Calculated properties

formula, symmetry, case, theory, remark, result
"monoclinic Hf0.5Zr0.5O2 (P21/c) alloyed with Sc and P at 6.25% and 6.25% of the metal sites, respectively", -, "fully relaxed, single Hf14Zr14Sc2P2O64 SQS", r2SCAN+rVV10, -, "Q_Bader(Sc), mean 2.12 e; Q_Bader(Hf), mean 2.72 e; Q_Bader(Zr), mean 2.68 e; Q_Bader(P), mean 3.86 e; Q_Bader(O), mean -1.37 e"
OH-terminated anatase TiO2(001) (4.7 terminal OH nm⁻²), -, "N atom (bonded to H, C and N; donating an H bond to O) of intact adsorbed 1,2,4-triazole, adsorbate coverage of 0.78 per nm²", PBEsol ΔSCF on r2SCAN+rVV10 geometries, the real surface's full reconstruction is left out, BE(N 1s) relative to E_vac of the surface prior to adsorption (single-line experimental calibration) 406.85 eV
a free-standing (001) film of 6 cation layers cut from antipolar orthorhombic (Pbca) HfO2, -, "indexed on a 10.0 × 5.2 × 5.0 Å cell, bare, doped with 2 Al for Hf and 1 O vacancy per 52 Å² cell, dopants in the second cation layer", r2SCAN+rVV10, not checked against measurements; includes a move of the O vacancy to the surface; the k-mesh can miss a band edge, ionisation energy I for the face near the dopant sites 7.60 eV; ionisation potential of the surface furthest from the dopants 6.52 eV; dopant-side electron affinity 4.13 eV; electron affinity of the far surface 3.05 eV; theoretical electronic band gap (counting any surface states) 3.47 eV
3C-SiC, -, "Au incorporated on the Si sublattice, net spin moment: 3 μB for charge 0, 2 μB for charge -1", r2SCAN + one-dimensional multiphonon theory with HSE06 coupling, "the spin is unsure; from an extrapolated curve; such values missed their lab check badly, and real capture can be far faster", "direct multiphonon electron capture cross-section at 300 K, charge state 0 2.5e-15 cm²"
amorphous InGaO_x (In/Ga = 1/2), -, "Ga atom (bonded to 4 O; 3.37 Å from the defect) at interstitial H (charge -1; as H on metal; nearest metals Ga at 1.5 Å, Ga at 2.8 Å, Ga at 3.0 Å, Ga at 3.3 Å and In at 3.4 Å)", r²SCAN, "not checked against measurements; a learned potential made the glass; usually not the lowest form at this charge; without the cell's charged background, about 0.2 eV higher per unit of positive charge; with the core hole its sign may differ", initial-state chemical shift of the Ga 1s binding energy from its mean in the defect-free film 0.31 eV; initial-state Ga 1s core-level binding energy shift relative to the same atom in the defect-free structure 0.01 eV
anatase TiO2 with 1 La for Ti and 1 interstitial Li in 16 formula units, -, "lowest arrangement found, stress-free", LDA, the same calculation in r2SCAN+rVV10 missed its lab check; the rutile cell is partly reconstructed; the rutile cell can't hold a distortion that may lower it; these methods wrongly put other TiO2 phases below rutile, energy difference ΔE relative to the rutile structure -44.9 meV per formula unit
"freestanding (011)-oriented ZrO2 thin film 12 cation layers thick, cut from the ferroelectric orthorhombic Pca2_1 phase", -, "polar c axis, 38 Å² surface cell with 3 H2O adsorbed per face and 1 H⁺ moved from the P+ face to the P− face", one-shot HSE06 on r2SCAN+rVV10 orbitals and geometries, not checked against measurements; some molecules are loosely bound and turn easily; sensitive to the arrangement of H; the k-mesh can miss a band edge, bulk-based EA of the positively polarized surface 1.20 eV; bulk-based EA of the negatively polarized surface 1.77 eV
gaseous SiCl2(NMe2), -, name: dichloro(dimethylamido)silicon, binary-encounter-Bethe (BEB) theory on G0W0 levels//ωB97X-D3(BJ), not checked against measurements, Maxwellian electron-impact ionization rate coefficient at T_e = 2 eV 5.3e-16 m³/s; Maxwellian electron-impact ionization rate coefficient at T_e = 3 eV 4e-15 m³/s; Maxwellian electron-impact ionization rate coefficient at T_e = 5 eV 2.5e-14 m³/s; Maxwellian electron-impact ionization rate coefficient at T_e = 10 eV 1.3e-13 m³/s
O vacancy decorated with 2 H atoms in the interfacial region of Al2O3 on GaN(0001), -, "Al2O3/GaN interface #1 (Ga-polar, (0001)), 1.1 Å on the amorphous Al2O3 side", r²SCAN, one site in one model; not checked against measurements, "total energy gain from adding 2 free H atoms, charge state 0 throughout 5.29 eV; binding energy w.r.t. 2 gas-phase H atoms (positive when bound), Fermi level at the conduction band edge of GaN 5.29 eV"
the reaction 5 Ti(C6H6)2(g) + 3 SiH4(g) → Ti5Si3(s) + 10 C6H6(g) + 6 H2(g), -, -, CCSD(T) with measured sublimation enthalpies and rev-vdW-DF2's formation energy of the solid, -, Δ_rH(298 K) -6.03 eV
amorphous phase of In-Ga-Zn-O with 2:3:1 cation stoichiometry, -, "Ga atom (bonded to 4 O; 2.69 Å from the defect) at interstitial H (charge -1; as H on metal; nearest metals Ga at 1.5 Å, Ga at 2.5 Å, Ga at 2.7 Å, In at 2.9 Å and In at 3.2 Å)", r²SCAN, such values missed their lab check; a learned potential made the glass; usually not the lowest form at this charge, gallium-71 quadrupolar coupling C_Q 8.7 MHz; quadrupole asymmetry parameter η 0.65
amorphous In-Zn oxide (In:Zn = 1:2), -, "O atom (bonded to 1 In and 2 Zn; to 1 In and 3 Zn without the defect; 1.68 Å from the defect) at interstitial H (charge -1; as a hydroxyl; nearest metals Zn at 2.2 Å, Zn at 2.4 Å, Zn at 2.5 Å, In at 2.7 Å and In at 2.7 Å)", r²SCAN, "not checked against measurements; a learned potential made the glass; metals trap two of the electrons, and in HSE06 such forms are almost never as stable as charge +1; includes a lasting rearrangement of the glass; without the cell's charged background, about 0.2 eV higher per unit of positive charge; with the core hole its sign may differ", initial-state chemical shift of the O 1s binding energy from its mean in the defect-free film 0.03 eV; initial-state O 1s core-level binding energy shift relative to the same atom in the defect-free structure -0.05 eV
"TiN(111), with a full layer of NH in the places of the next N", -, "reacted H2O2 (split into O (on Ti) and H2O (with no bond to the surface)), coverage 1.08 per nm²", r2SCAN on r2SCAN+rVV10 geometries, an idealized termination; other products may be lower, Φ (with adsorbate) 3.56 eV
an adlayer of acac on Al-terminated Ni2Al3(10-11), -, "1.93 nm² cell, acac: acetylacetonate", RPBE//rev-vdW-DF2, "not checked against measurements; the surface itself rearranges; at best metastable in rev-vdW-DF2; a forced packing, past saturation", "average formation energy ΔE_form per adsorbed species at 4.7 adsorbates/nm², with gaseous CH4, H2O and H2 as references 6.65 eV"
atomic oxygen adsorbed on ruthenium (0001) with C2H5 preadsorbed at 4.9 per nm², -, simulation cell of 1.02 nm² in the surface plane, r2SCAN+rVV10//rev-vdW-DF2, the same calculation in rev-vdW-DF2 missed its lab check on clean surfaces; the layer has a lower arrangement that the search missed; the search may have missed a lower arrangement of the layer, formation energy with H2O(g) and H2(g) as reference states -0.78 eV; change in E_ads with respect to the pristine surface (positive = less strongly bound) -0.06 eV
amorphous InZnO_x (In/Zn = 1/3), -, "Zn atom (bonded to 4 O; 2.43 Å from the defect) at an O vacancy (charge +2; the missing O was bonded to 1 In and 3 Zn; nearest metals Zn at 2.2 Å, Zn at 2.4 Å, Zn at 2.4 Å, In at 2.6 Å and Zn at 3.1 Å)", HSE06 on r2SCAN geometries, such values missed their lab check; a learned potential made the glass, C_Q(⁶⁷Zn) 45.1 MHz
bare a-Al2O3 surface, -, "C atom (in C2H5Zn; bonded to 2 H, C and Zn) of reacted ZnEt2 (split into C2H5Zn (on O) and C2H5 (on Al)), adsorbate coverage of 0.90 per nm²", HSE06 ΔSCF on r2SCAN+rVV10 geometries, "its lab check passed, but had no case like this; one small patch, and a learned potential made the glass; other products may be lower", BE(C 1s) relative to E_vac of the surface prior to adsorption (single-line experimental calibration) 289.33 eV
"F/NH-terminated β-Si3N4(0001) (6.0 F/nm², 6.0 NH/nm²)", -, "etch step H(g) → H (on the site's own Si), with the surface's N-Si parted (the first reaction of H• near the Si-N back bond (to *NH) of (*N)2(*NH)SiF), periodic slab with a lateral area of 1.50 nm²", HSE06-D3(BJ)//r2SCAN+rVV10, this method missed its lab check on barriers; a lower path may exist; another bond may react more easily; semilocal DFT tends to lower or remove radicals' barriers; the saddle may be that of another motion, activation energy from the adsorbed state 1.67 eV; TS energy relative to isolated reactants 1.64 eV; ΔE‡_rev 0.29 eV; ΔE‡_overall (maximum of E_j − E_i with state j after state i) 1.67 eV
dissociation step *Al(C2H5)F2 → *AlF2 + *C2H5 on the (110) facet of RuAl terminated by both Al and Ru, -, -, harmonic transition-state theory on optB88-vdW//rev-vdW-DF2, the same calculation in rev-vdW-DF2 missed its lab check on barriers, "log10(k_f/s⁻¹) at 200 °C 12.5; log10(k_f/s⁻¹) at 300 °C 12.6; log10(k_f/s⁻¹) at 400 °C 12.7; 300 °C reverse rate constant per site at unit coverages, log10(k/s⁻¹) 11.2; log10 of the reactive sticking probability at 300 °C 0.0"
bixbyite In2O3, "Ia-3, no. 206", "H at an interstitial site complexed with F at an interstitial site, net spin moment: 1 μB for charge +1, 0 μB for charge 0", HISS, the host itself traps this carrier about as well; this method missed its lab check, donor level (+/0) above E_v 0.66 eV; donor level (+/0) below E_c 2.89 eV
gaseous GaMe(NMe2), -, name: (dimethylamido)(methyl)gallium, G0W0@ωB97X-D3(BJ)//ωB97X-D3(BJ), not checked against measurements, "electron binding energy of occupied level 7, numbered downward from the highest with degenerate levels taken together 13.3 eV; electron binding energy of occupied level 8, numbered downward from the highest with degenerate levels taken together 13.7 eV; electron binding energy of occupied level 9, numbered downward from the highest with degenerate levels taken together 14.0 eV; electron binding energy of occupied level 10, numbered downward from the highest with degenerate levels taken together 14.9 eV; electron binding energy of occupied level 11, numbered downward from the highest with degenerate levels taken together 15.3 eV; electron binding energy of occupied level 12, numbered downward from the highest with degenerate levels taken together 16.0 eV"
amorphous HfO2 bearing 6.7 OH groups per square nanometer, -, "Cl atom (bonded to Si; accepting an H bond from O) of intact adsorbed SiMeCl3, adsorbate coverage of 0.84 per nm²", r2SCAN ΔSCF on r2SCAN+rVV10 geometries, "not checked against measurements; one small patch, and a learned potential made the glass; at best metastable, as a reacted form is lower; a bond of the surface opens", core-level Cl 2p3/2 binding-energy shift (relative to Cl bonded to Si in gaseous SiMeCl3) -1.95 eV; initial-state part of the Cl 2p3/2 shift (relative to Cl bonded to Si in gaseous SiMeCl3) -0.70 eV; final-state (screening) part of the Cl 2p3/2 shift (relative to Cl bonded to Si in gaseous SiMeCl3) -1.25 eV
amorphous InGaO_x (In/Ga = 1/1), -, "Ga atom (neighbours O at 1.79, 1.87, 1.87 and 2.00 Å; nearest metal In at 3.01 Å; 2.3 Å from the defect) at an O vacancy (charge +2; the missing O was bonded to 1 In and 3 Ga; nearest metals Ga at 2.2 Å, Ga at 2.3 Å, Ga at 2.3 Å, In at 2.7 Å and Ga at 3.0 Å)", HSE06 on r2SCAN geometries, such values missed their lab check; a learned potential made the glass, gallium-71 quadrupolar coupling C_Q 37.2 MHz; quadrupole asymmetry parameter η 0.58
amorphous GaZnO_x (Ga/Zn = 2/1), -, "Zn atom (bonded to 4 O; 3.87 Å from the defect) at an O vacancy (charge 0; the missing O was bonded to 2 Ga and 1 Zn; nearest metals Ga at 1.2 Å, Ga at 1.5 Å, Zn at 2.7 Å, Ga at 3.5 Å and Zn at 3.6 Å)", LAK on r2SCAN geometries, such values missed their lab check; a learned potential made the glass; includes a lasting rearrangement of the glass, C_Q(⁶⁷Zn) 27.8 MHz